With harmonic transition-state theory on rev-vdW-DF2, we obtain for Ir(C2H5)Cl2* dissociation into IrCl2* and C2H5* on Ir(111) (remark: this method missed its lab check on barriers; a bond is so stretched that an adsorbate may be little more than its pieces; only an estimate, as no saddle converged) a log10(k_rev/s⁻¹) at 300 °C, per site at unit coverages of 6.7.
With rev-vdW-DF2, we obtain for AbA-BcB-AbA-BcB-AbA-BcB-stacked 6-layer MoS2 (sites lettered from the bottom, anions in capitals) (remark: not checked against measurements) a vertical distance between the adjacent surface atomic planes of layers 1 and 2, counted from the bottom of 3.015 Å, a vertical distance between the adjacent surface atomic planes of layers 2 and 3, counted from the bottom of 3.015 Å, a vertical distance between the adjacent surface atomic planes of layers 3 and 4, counted from the bottom of 3.015 Å, a vertical distance between the adjacent surface atomic planes of layers 4 and 5, counted from the bottom of 3.015 Å and a vertical distance between the adjacent surface atomic planes of layers 5 and 6, counted from the bottom of 3.017 Å.
Calculations on a Si dangling bond (backed by three Si, a centre of the Pb family) near the interface of interface model 2 of SiO2 on Si(001) (1.2 Å into the Si from interface 2, total charge 0, reaction: Si-H + H′2 → Si-H′ + HH′) with RPBE + transition-state theory with a kT/h prefactor (remark: one path at one site in one model; the reactants have a lower arrangement; the same calculation in HSE06 missed its lab check) yield a lg(kf/s⁻¹), ZPE-corrected, at 125 °C of -14.6 and a lg(kf/s⁻¹), ZPE-corrected, at 400 °C of -3.1.
With HSE06-D3(BJ)//r2SCAN+rVV10, we obtain for the etch step (*Si)2(*SiH)GeH + F2(g) → (*Si)2GeHF + *SiHF (F2 breaking the Ge-Si dimer bond; Ge in place of the reacting Si atom) on Si(100)-(2×1), with one H on each dimer atom (1.18 nm² cell) (remark: not checked against measurements) a reaction energy with the separated reactants as the zero of energy of -6.84 eV and a ΔE (separated reactants → product, best site) of -6.99 eV.
With hybrid DFT (HSE06), we obtain for B on Ge's site in α-quartz GeO2 (P3121) (charge +1, spin 1, about C1 symmetry, nucleus: B with 4 O at 1.38 to 1.56 Å, part of the defect, 1.56 Å from the atom with the most spin) (remark: a lower, rearranged state exists; in a test radical the isotropic part was over 25% off the all-electron value) a boron-11 hyperfine tensor eigenvalue closest to zero of -17.0 MHz, a ¹¹B principal hyperfine component A2 (intermediate in magnitude) of -18.8 MHz, a largest-magnitude principal value of A(¹¹B) of -20.3 MHz and a core polarisation term of the ¹¹B isotropic HFCC of 2.02 MHz.
With DFT (r2SCAN), we obtain for chlorine substituted for molybdenum at the (114)[1-10] symmetrical tilt grain boundary in C11b-structured MoSi2 (substituting for Mo 1.9 Å from the boundary plane, one solute atom per 0.81 nm²) (remark: not checked against measurements) a solute segregation energy, referenced to a substitutional site in bulk MoSi2 (negative values favour segregation) of -1.56 eV.
Calculations on Te-substituted GaAs (F-43m, 1.56% Te occupancy on the As site, 3.4×10²⁰ cm⁻³) (periodic array of neutral dopants, at the undoped r2SCAN lattice) with DFT (r2SCAN) (remark: not checked against measurements) yield a Δ(EF − E_CBM) on switching on spin-orbit coupling for the pristine host in the rigid-band approximation (RBA) at the same n-type carrier density of -0.001 eV.
Calculations on the Nb_{Zr}-N_{O} complex in monoclinic zirconium(IV) oxide (P21/c) (charge 0, at a 4-fold site of O, C1 symmetry, atom: the defect's N, with 1 Nb, 3 Zr and 4 O as neighbours) with DFT (r2SCAN) yield a highest single-atom vibrational wavenumber with all other atoms frozen of 685 1/cm, a second-highest vibrational wavenumber from the single-atom partial Hessian (all other atoms frozen) of 525 1/cm and a lowest principal Einstein frequency of the atom with the rest of the lattice held fixed of 470 1/cm.
With ωB97M-V//ωB97X-D3(BJ), we obtain for the gas-phase dissociation RuCp(allyl)⁻ → RuCp + allyl⁻ (remark: not checked against measurements) a D(0 K) of 3.94 eV.
Calculations on Si-N bond breaking by HF(aq) in SiCN modeled as a Si(CH3)3-NHSiH3 cluster (3 further explicit waters, etchant at 1 mol/L, associative path) with ωB97M-V/C-PCM//B3LYP-D4 (remark: this method missed its lab check) yield a free energy of the pre-reaction complex with respect to the isolated reactants at 25 °C of 33.6 kJ mol⁻¹, a first transition-state free energy referenced to the reactants at infinite separation (silicon–fluorine bond formation, 25 °C) of 65.2 kJ mol⁻¹, a ΔG(separated reactants → intermediate adduct) at 25 °C of 15.8 kJ mol⁻¹, a relative free energy of TS2 at 25 °C (Si-N cleavage, separated reactants taken as zero) of 16.0 kJ mol⁻¹ and a Gibbs free energy change from the separated reactants to the product complex at 25 °C of -19.8 kJ mol⁻¹.
With PBEsol on HSE06 geometries, we obtain for interstitial Ni in wurtzite GaN (P63mc) (charge +2, spin 1, about C3v symmetry, nucleus: N with 4 Ga at 2.01 to 2.06 Å and 1 Ni at 2.08 Å, 2.08 Å from the atom with the most spin, mean of 3 alike) an isotropic part of the nitrogen-14 hyperfine tensor of 9.10 MHz, a dipolar hyperfine coupling T of ¹⁴N (A∥ = A_iso + 2T) of 2.40 MHz, a quadrupolar coupling constant CQ for nitrogen-14 of 1.07 MHz and a site spin magnetisation (Voronoi-cell integration) of 0.085 electrons.
Calculations on an In atom (neighbours O at 2.05, 2.16, 2.16, 2.18 and 2.39 Å; nearest metal Zn at 3.05 Å; 2.12 Å from the defect) at an O vacancy (charge +1; the missing O was bonded to 2 In and 1 Ga; nearest metals In at 1.7 Å, In at 2.1 Å, Ga at 2.1 Å, Ga at 3.2 Å and Zn at 3.4 Å) in amorphous InGaZnO_x (In/Ga/Zn molar ratio 2/1/2) with HSE06 on r2SCAN geometries (remark: not checked against measurements; a learned potential made the glass; it may ionize in a larger cell; this method's Ga and In couplings were 30 to 70% too small in two measured radicals; the isotropic part lacks core polarization; this form is never the stable one in HSE06) yield an a_iso(¹¹⁵In) of 823 MHz, a ¹¹⁵In hyperfine interaction along the principal axis of weakest coupling of 779 MHz, an A_mid(¹¹⁵In) (hyperfine principal value of intermediate magnitude) of 784 MHz and a largest-magnitude eigenvalue of the In-115 hyperfine matrix of 905 MHz.
Calculations on the conversion of HF and Si(NH2)(NHSiH3)3 to SiH3(NH2) and SiF(NH2)(NHSiH3)2 in an aqueous medium (undissociated molecules at 1 mol/L in pure water, no explicit solvent) with ωB97M-V/C-PCM//B3LYP-D4 (remark: checked against only a few measurements) yield a Gibbs free energy of reaction at 25 °C of -83.8 kJ mol⁻¹.
With rev-vdW-DF2 on r2SCAN+rVV10 geometries, we obtain for one tungsten atom on free-standing monolayer 1H-WSe2 with oxygen in place of one selenium of the upper face (remark: not checked against measurements; the top is a crossing of two electronic states; assumes that the spin changes freely; a lower state that displaces an atom of the sheet isn't counted) a cross-layer diffusion barrier from the global-minimum site of 2.63 eV.
With HSE06 ΔSCF on r2SCAN+rVV10 geometries, we obtain for a surface O atom (bonded to H and 3 In; 0.3 Å below the surface's top heavy atom; one of 3 alike) of (111) facet of In2O3 in the bixbyite structure, hydroxylated to 3.4 bridging OH per nm² an EB(O 1s) (E_vac = 0, calibrated to one experimental line) of 536.39 eV and an O 1s BE shift from the substrate signal of 2.57 eV.
With DFT (r2SCAN), we obtain for an O atom (bonded to 3 In; 3.55 Å from the defect) at an O vacancy holding one H (charge -1; as H on metal; the missing O was bonded to 1 In, 2 Ga and 1 Zn; nearest metals Ga at 1.6 Å, In at 1.8 Å, Ga at 2.1 Å, Zn at 2.6 Å and Zn at 3.6 Å) in amorphous In-Ga-Zn oxide (In:Ga:Zn = 1:2:1) (remark: such values missed their lab check; a learned potential made the glass; metals trap two of the electrons, and in HSE06 such forms are almost never as stable as charge +1) a ¹⁷O quadrupolar coupling constant C_Q of 5.86 MHz and a η (EFG) of 0.33.
Calculations on the reaction AlCl3(py)* + pyridine(g) → AlCl3(py)2* (py = pyridine) at a top Al atom (originally bonded to 3 O) on bare α-Al2O3(0001) (1.37 nm² cell) with RPBE//r2SCAN+rVV10 (remark: not checked against measurements; a state may be metastable; crowded by its periodic images) yield a reaction energy of the ligand uptake step of 0.30 eV.
Calculations on one Zr atom on free-standing monolayer 1H-TaS2 with one Ta vacancy (at the transition state for passing through) with rev-vdW-DF2 yield a distance from the sheet's mid-plane of 2.31 Å, a Zr Bader charge of 1.86 e, a Hirshfeld atomic spin moment, Zr of 0.00 μ_B, a total magnetic moment of 0 μ_B, a minimum Zr–S distance of 2.35 Å and a deformation energy, E_def, of the 2D sheet of 1.19 eV.
Calculations on randomly placed Si vacancies in LuSi (Cmcm) (6.2 per 100 lattice sites, or 12% of the Si sites) with DFT (PBEsol) yield a typical dNN(Si–Si) of 2.45 Å, a typical nearest-neighbor distance from Si to Lu of 2.83 Å and a typical dNN(Lu–Lu) of 3.43 Å.
Calculations on the gas-phase dissociative electron attachment e⁻ + PdCp(OH) → PdCp⁻ (rearranged) + OH with r2SCAN-D4//ωB97X-D3(BJ) (remark: not checked against measurements; a ground state's spin is unsure) yield a thermochemical threshold at 0 K of 1.70 eV.
Calculations on off-center Cl on Zr's site in Zr4Al3 (P6/mmm) (the 2d Zr site) with r2SCAN + defect scattering theory (remark: not checked against measurements) yield an orientationally averaged specific residual resistivity (dilute limit) of 51.5 μΩ cm per at.%, a Δρ0,a/c in the dilute limit of 68.5 μΩ cm per at.% and an out-of-plane (c-axis) residual resistivity per at.%, dilute limit of 17.3 μΩ cm per at.%.
Calculations on the reaction N-H* + Ru(EtCp)2 → N-Ru(EtCp)* + EtCpH (Ru(EtCp)2 = bis(ethylcyclopentadienyl)ruthenium) at a full inhibitor layer of CF3COOH (bound by CF3COOH + NH2* → C2O2F3* + NH3; 3.4 per nm²) on a-Si3N4 with 4.3 NH2/nm² and 4.3 NH/nm² (1.16 nm² cell, gas at 10 Pa) with transition-state theory on rev-vdW-DF2//r2SCAN+rVV10 (remark: not checked against measurements; its edge-sharing tetrahedra may be unusually reactive; one patch of a glass that a learned potential made; the slab has a lower form; with estimated vibrations) yield a log10 of net reaction events per site per second at 150 °C, disregarding competing reactions of -42.8, a log10 of net reaction events per site per second at 250 °C, disregarding competing reactions of -34.9 and a log10 of net reaction events per site per second at 350 °C, disregarding competing reactions of -29.5.
Calculations on MeOH adsorbed on aminated monoclinic HfO2(001), with 3.8 bridging NH2 and 3.8 bridging OH per nm² (coverage 0.95 per nm², intact) with HSE06-D3//r2SCAN+rVV10 (remark: not checked against measurements; the surface is metastable, as it has a lower form) yield an adsorption energy (negative if bound) of -0.95 eV.
Calculations on the reaction HF(g) → HF(surface, split or whole) on initially bare wurtzite ZnO(10-10), after adsorbing 1.5 HF per nm² (1.34 nm² cell) with r2SCAN+rVV10 (remark: not checked against measurements) yield an avg. reaction energy, zero to current coverage of -1.75 eV and a mean energy of reaction for raising the coverage from 0.7 per nm² to this value of -1.96 eV.
Calculations on Pt_{i} in α-quartz silicon(IV) oxide (P3221) (in its lowest form at each charge) with hybrid DFT (HSE06) (remark: the supercell may bias an open shell's anisotropy; not checked against measurements) yield a lowest eigenvalue of the elastic dipole tensor in charge state +1, with the Fermi level at the VBM (positive for lattice expansion) of 1.6 eV, a median eigenvalue of Pij for q = +1 and EF = Ev (positive = lattice expansion) of 3.1 eV and a P_max(q = +1, EF = E_VBM), largest eigenvalue of the elastic dipole tensor (positive = expansion) of 5.7 eV.
With optB88-vdW//rev-vdW-DF2, we obtain for the reaction CHCHCHCCHO* → CHCHCHCCO* + H* on Cu(111) (remark: not checked against measurements) a ΔEr (each adsorbed species calculated separately) of 0.55 eV.
With DFT (PBEsol), we obtain for the band of the scissor of PH2 bonded to P (one mode per cell) at the reacting site after the step PH3(g) + H* → PH2* + H2(g) (at a surface P atom; with one H on each dimer) on H-covered In0.5Ga0.5P(001)-2×2 (1.3 nm² cell) (remark: not checked against measurements; the product may have lower forms) an IR intensity per cell from the dynamic dipole normal to the surface of 5.1 km/mol.
Calculations on near-interface N vacancy in Al2O3/GaN(0001) (0.9 Å into the GaN from interface 2, the N face, (000-1), of GaN against Al2O3, at a site bonded to 1 Al + 3 Ga) with TASK (remark: one site in one model; a metastable level in HSE06; the same calculation in HSE06 missed its lab check) yield a thermodynamic charge-state transition energy (+2/+1) from the valence band top of GaN of 0.19 eV.
Calculations on Mn migration by the vacancy mechanism in HfN (Fm-3m) (on N's site, paired with a vacancy of N) with DFT (r2SCAN) (remark: not checked against measurements) yield a binding energy of the solute–vacancy pair (positive values mean binding) of 0.09 eV.
With DD-RSH-CAM, we obtain for Mn on Ta's site in B-Ta2O5 (C2/c) (remark: this method missed its lab check) a minimum stable charge state of -3 e.
Calculations on the reaction [C2H3O2]* + TiCl4 → Cl* + [C2H3O2]TiCl3* at a full inhibitor layer of acetic acid (bound by AcOH → C2H3O2* + ½ H2; 5.6 per nm²) on clean (100)-oriented TiN surface (1.78 nm² cell, gas at 10 Pa) with transition-state theory on rev-vdW-DF2//r2SCAN+rVV10 (remark: not checked against measurements; an unconfirmed saddle; the adsorbed precursor is ionized, so this holds only at about one per cell; with estimated vibrations) yield an Arrhenius activation energy Ea with the adsorbed state as initial state, T = 250 °C of 0.62 eV, a log10 of the rate constant from the adsorbed state in s⁻¹ at 250 °C of 5.1 and a log10 of the forward turnover frequency in s⁻¹ at 250 °C, neglecting the reverse reaction of -2.4.
With DFT (r2SCAN), we obtain for a Ga atom (bonded to 5 O at 1.83 to 2.15 Å) (the higher in coupling of 2 such) in a-Ga2O3 (defect-free, quenched sample 2) (remark: such values missed their lab check; a learned potential made the glass; the sign means little, as η is near 1) a ⁷¹Ga C_Q of 12.3 MHz and a η (EFG) of 0.92.